Computed values

According to WC, a neutral Mo-on-Zr antisite in ZrMo2N3 (space group P63/mcm) (36-atom cell) has a density of states within about 0.4 eV of the Fermi level of 0.445 states/eV per atom.
At the HSE12s+SOC level, orthorhombic CuSbSnS4 (space group Imma, #74) (remark: doubtful: the average over energy may be far from the value at the Fermi level itself, and can even change the other way) shows a density of states within about 0.4 eV of the Fermi level of 0.113 states/eV per atom.